Simulation summary

We ran LAK ΔSCF on r2SCAN geometries on the nearest metal to an H on metal at an O vacancy holding two H (charge 0) in amorphous In-Ga-Zn oxide (In:Ga:Zn = 5:1:6) (remark: not checked against measurements; a learned potential made the glass; most sites include a lasting rearrangement of the glass) and found that its In 3d XPS binding-energy shift from the element's average in the defect-free film (mean over 4 In-occupied sites) is 0.00 eV, its In 3d binding energy minus its mean value in the defect-free film (minimum over 4 In sites) is -0.17 eV, its highest In 3d core-level shift among 4 In sites, relative to the mean In 3d binding energy of the defect-free film is 0.13 eV and its In 3d ΔBE spread (1σ over the 4 selected sites that are In) is 0.14 eV. When a metal with a share of the trapped electrons at an O vacancy (charge 0) in a-In–Ga–Zn–O with cation ratio In:Ga:Zn = 1:2:1 is calculated with LAK ΔSCF on r2SCAN geometries (remark: not checked against measurements; a learned potential made the glass; some sites include a lasting rearrangement of the glass), the In 3d XPS binding-energy shift from the element's average in the defect-free film (mean over 17 In-occupied sites) is -0.34 eV, the In 3d binding energy minus its mean value in the defect-free film (minimum over 17 In sites) is -1.00 eV, the highest In 3d core-level shift among 17 In sites, relative to the mean In 3d binding energy of the defect-free film is 0.23 eV, the In 3d ΔBE spread (1σ over the 17 selected sites that are In) is 0.34 eV, the mean shift in In 3d core-electron binding energy (ΔCEBE) across the 3 sites whose first coordination shell is 3 O, measured from the In average in the defect-free film is -0.24 eV and the mean shift in In 3d core-electron binding energy (ΔCEBE) across the 10 sites whose first coordination shell is 4 O, measured from the In average in the defect-free film is -0.29 eV. We ran LAK ΔSCF on r2SCAN geometries on an In atom (neighbours O at 2.06, 2.06, 2.17 and 2.17 Å; H at 1.87 Å; nearest metal Zn at 3.07 Å; 1.87 Å from the defect) at interstitial H (charge -1; as H on metal; nearest metals In at 1.9 Å, In at 2.0 Å, In at 2.8 Å, Zn at 3.0 Å and In at 3.2 Å) in amorphous In-Zn mixed oxide with a molar In-to-Zn ratio of 5:1 (remark: not checked against measurements; a learned potential made the glass; usually not the lowest form at this charge; includes a lasting rearrangement of the glass; without the cell's charged background, about 0.2 eV higher per unit of positive charge) and found that its In 3d binding energy relative to the average for indium in the defect-free film is -0.27 eV. We ran PBEsol ΔSCF on r2SCAN geometries on the F–In complex (F_{N}–In_{Ga}) in hexagonal gallium nitride (charge 0, atom: In with 3 N at 2.17 to 2.19 Å, 1 F at 2.74 Å and 1 Ga at 2.80 Å, part of the defect) (remark: such values missed their lab check, which had only other elements) and found that its In 3d core-level binding energy shift relative to substitutional In on the Ga site in charge state 0 is -0.48 eV. When an In atom (neighbours O at 2.05, 2.09, 2.18, 2.29 and 2.34 Å; nearest metal In at 3.20 Å; 2.47 Å from the defect) at an O vacancy (charge +2; the missing O was bonded to 4 In and 1 Zn; nearest metals In at 2.3 Å, In at 2.3 Å, Zn at 2.4 Å, In at 2.4 Å and In at 2.5 Å) in amorphous In-Zn mixed oxide with a molar In-to-Zn ratio of 2:1 is calculated with r2SCAN ΔSCF (remark: not checked against measurements; a learned potential made the glass; without the cell's charged background, about 0.2 eV higher per unit of positive charge), the In 3d binding energy relative to the average for indium in the defect-free film is 0.72 eV. When an In atom (bonded to 7 O at 2.14 to 2.50 Å; 3.0 Å from the defect's centre; 1.7 Å into the amorphous InGa3Zn2O8 from the interface) at a Ga vacancy with added 3 H (charge 0; 2.5 Å into the amorphous InGa3Zn2O8 from the interface) in a stack of all-amorphous HfO2-on-InGa3Zn2O8 stack is calculated with r2SCAN ΔSCF on HSE06 geometries (remark: atoms' shifts narrowly missed their lab check; one small model of the interface), the In 3d BE shift (reference: mean peak position inside the amorphous InGa3Zn2O8, defect absent) is 0.14 eV. We ran LAK ΔSCF on r2SCAN geometries on an In atom (neighbours O at 2.05, 2.09, 2.14, 2.18, 2.23 and 2.26 Å; nearest metal In at 3.06 Å; 2.78 Å from the defect) at interstitial H (charge +1; as a hydroxyl; nearest metals Zn at 2.5 Å, In at 2.7 Å, In at 2.8 Å, In at 2.8 Å and In at 3.4 Å) in a-In–Ga–Zn–O with cation ratio In:Ga:Zn = 10:1:1 (remark: not checked against measurements; a learned potential made the glass; without the cell's charged background, about 0.2 eV higher per unit of positive charge) and found that its In 3d binding energy relative to the average for indium in the defect-free film is -0.37 eV. When an In atom (neighbours O at 2.10, 2.12, 2.16 and 2.21 Å; H at 1.90 Å; nearest metal In at 3.28 Å; 1.9 Å from the defect) at interstitial H (charge -1; as H on metal; nearest metals In at 1.9 Å, In at 2.0 Å, In at 2.8 Å, In at 3.0 Å and In at 3.3 Å) in glassy In2O3 is calculated with HSE06 ΔSCF on r2SCAN geometries (remark: not checked against measurements; a learned potential made the glass; usually not the lowest form at this charge; without the cell's charged background, about 0.2 eV higher per unit of positive charge), the In 3d binding energy relative to the average for indium in the defect-free film is -0.33 eV.